Computed values

Q: What does r²SCAN+rVV10 with HSE06 band edges give for a hexagonal lanthanum fluoride selenide (10-12)/cubic germanium(110) junction, fit 2?
A: The VBM of LaSeF relative to Ge is -1.92 eV and the CBM of LaSeF relative to Ge is -0.145 eV.

Q: What does r²SCAN+rVV10 give for cubic beryllium sulfide (100) with a cubic tantalum nitride (100) overlayer (remark: this method failed a lab check: work of separation)?
A: The work of separation per unit area is 1.54 J/m2.

Task: estimate the r²SCAN+rVV10 result for SnSbTe3 (space group P21/m).
Answer: DFT (r2SCAN+rVV10) work of adhesion to the magnesium (0001) surface 1.23 J/m2, interface energy with Mg(0001) (r2SCAN+rVV10) -0.35 J/m2 and adhesion-to-cohesion ratio for contact with magnesium (0001) at the r²SCAN-rVV10 level 0.868

Q: What does r²SCAN+rVV10 with HSE06 band edges give for a cubic beryllium sulfide (110)/cubic gallium phosphide (110) junction?
A: The VBM of BeS relative to GaP is -1.41 eV and the CBM of BeS relative to GaP is 0.457 eV.

Task: estimate the r²SCAN with HSE06 band edges result for SiGe(110) contacted by gallium.
Answer: electron barrier height 0.851 eV and hole barrier height 0.184 eV

Q: What does r²SCAN+rVV10 with HSE06 band edges give for a hexagonal SrAgP(0001)/rhombohedral zinc metagermanate (0001) junction?
A: The VBM of SrAgP relative to ZnGeO3 is 4.69 eV and the CBM of SrAgP relative to ZnGeO3 is 1.17 eV.

Q: What does r²SCAN+rVV10 give for Fm-3m MgO(100) on Fm-3m GeTe(100)?
A: The work of separation per unit area is 0.422 J/m2, the shortest distance across the interface is 3.21 Å and the interface dipole Δ is 0.123 eV.

Q: What does HSE06 with spin-orbit coupling where it matters, at 300 K give for GaGeO3 (space group P21/c) (carriers: electrons)?
A: The m*_DOS,e (HSE06) is 2.60 m_e.

Q: What does r²SCAN+rVV10 give for Fm-3m Au(110) on P63/mmc AgAlO2(10-10)?
A: The shortest distance across the interface is 2.33 Å and the interface dipole Δ is 0.535 eV.

Task: estimate the r²SCAN+rVV10 result for monoclinic AlWO4(20-1) with a tetragonal germanium dioxide (110) overlayer.
Answer: work of separation per unit area 2.64 J/m2, shortest distance across the interface 1.85 Å and interface dipole Δ 0.822 eV

Task: estimate the r²SCAN+rVV10 result for Cmcm TaB(010) on Cmcm NbB(010), fit 2.
Answer: work of separation per unit area 8.31 J/m2, shortest distance across the interface 2.55 Å and Φ(TaB) − Φ(NbB) 0.272 eV

Task: estimate the r2SCAN result for tetragonal Nb4Sn3 intermetallic (space group No. 139).
Answer: r2SCAN work of adhesion to Zn(0001) 0.53 J/m2, interfacial energy with Zn(0001) (r2SCAN) 0.45 J/m2 and r2SCAN wetting ratio with Zn(0001) 0.685

Task: estimate the r²SCAN+rVV10 with HSE06 band edges result for an ilmenite-type calcium stannate (01-12)/orthorhombic strontium pyrotantalate (010) junction, fit 2.
Answer: VBM of CaSnO3 relative to Sr2Ta2O7 0.0109 eV and CBM of CaSnO3 relative to Sr2Ta2O7 0.457 eV

Q: What does r²SCAN+rVV10 give for Pnma LaGaO3(100) on Pnma LaFeO3(100)?
A: The work of separation per unit area is 2.94 J/m2, the shortest distance across the interface is 1.97 Å and the interface dipole Δ is -0.113 eV.

Q: What does r2SCAN give for Ni3Zn on amorphous ZrO2 (remark: a learned potential made the glass; this method failed a lab check: effective work function on HfO₂)?
A: The effective metal work function is 4.30 eV.

Task: estimate the r²SCAN+rVV10 result for hafnium oxide (101) (tetragonal zirconia type) covered by palladium(111).
Answer: vertical distance across the interface 2.03 Å